Calculated properties

Ni₃HgAlGa (space group Pmmm, #47) (2/2 superlattice) was studied in DFT-r2SCAN, where its Ga–neighbour distance averaged over the 8 closest atoms equals 2.470 angstrom.